Calculated properties

According to r2SCAN, Zn3S2Te (I-4m2) (-1.5% [001] uniaxial strain, lateral dimensions fixed) has a strain energy of 1.520 meV/atom and a tension-positive uniaxial stress of -1.278 GPa.

According to PBEsol, In5As4Sb (I-4m2) (+1.6% strain applied along the [001] axis) has a strain energy of 1.059 meV/atom and a tension-positive uniaxial stress of 0.735 GPa.

According to PET-OMat-S (machine-learned potential), the silver copper indium telluride AgCuIn2Te4 (I-42m) (under biaxial strain of -1% in the (001) plane) has a strain energy of 0.905 meV/atom and a half-trace of the in-plane stress tensor (compression negative) of -0.442 GPa.

According to rVV10, 3R-MoSe2 (+1% strain applied along the [1-100] axis) has a strain energy of 0.947 meV/atom and a tension-positive uniaxial stress of 1.420 GPa.

According to rigid-ion Morse (force field), Sc2SiGeO7 (Cm) (under biaxial strain of -1.5% in the (001) plane) has a strain energy of 3.668 meV/atom and a half-trace of the in-plane stress tensor (compression negative) of -3.285 GPa.

According to PET-MAD-S 1.6+D3(BJ) (machine-learned potential), TiSn3S3Se5 (P3m1) (+1.6% [1-100] uniaxial strain, lateral dimensions fixed) has a strain energy of 2.143 meV/atom and a tension-positive uniaxial stress of 1.753 GPa.

At the GFN1-xTB (tight binding) level, SnGe2Si5 (P-42m) (+2% strain applied along the [001] axis) shows a strain energy of 2.119 meV/atom and a tension-positive uniaxial stress of 1.464 GPa.

According to PBEsol, Rh2O3(II)-type In2O3 (+1.5% [010] uniaxial strain, lateral dimensions fixed) has a strain energy of 2.393 meV/atom and a tension-positive uniaxial stress of 4.104 GPa.

At the GFN1-xTB (tight binding) level, Al3BP3As (Pmm2) (under biaxial strain of +1% in the (001) plane) shows a strain energy of 1.366 meV/atom and a half-trace of the in-plane stress tensor (compression negative) of 1.136 GPa.

At the HSE06 level, Cd2Sn2AsSb3 (C2) (+1.5% strain applied along the [100] axis) shows a strain energy of 1.283 meV/atom and a tension-positive uniaxial stress of 0.956 GPa.

At the r2SCAN level, the barium phosphide BaP3 (C2/m) (under biaxial strain of +2% in the (100) plane) shows a strain energy of 5.113 meV/atom and a half-trace of the in-plane stress tensor (compression negative) of 1.654 GPa.

At the PET-OMAD-S (machine-learned potential) level, the rubidium beryllium fluoride RbBe2F5 (C2) (sheared by +2.25% between the [001] and [010] axes) shows a strain energy of 0.289 meV/atom and a τ_shear of 0.289 GPa.

At the PBEsol level, wurtzite BP (P63mc) (+1.6% uniaxial strain along [11-20], other dimensions held) shows a strain energy of 3.654 meV/atom and a tension-positive uniaxial stress of 6.307 GPa.

According to MACE-MPA-0 (machine-learned potential), the indium gold iodide InAuI2 (C2/m) (+1% strain applied along the [100] axis) has a strain energy of 0.043 meV/atom and a tension-positive uniaxial stress of 0.033 GPa.

At the PBEsol level, the beryllium zinc telluride BeZn3Te4 (P-4m2) (under biaxial strain of -2.4% in the (100) plane) shows a strain energy of 10.10 meV/atom and a half-trace of the in-plane stress tensor (compression negative) of -2.586 GPa.

According to GFN1-xTB (tight binding), MnP-type NiSi (Pnma) (+2% strain applied along the [100] axis) (remark: doubtful: it relaxed to a cell whose proportions differ from the given one's by over 8%) has a strain energy of 1.232 meV/atom and a tension-positive uniaxial stress of 1.671 GPa.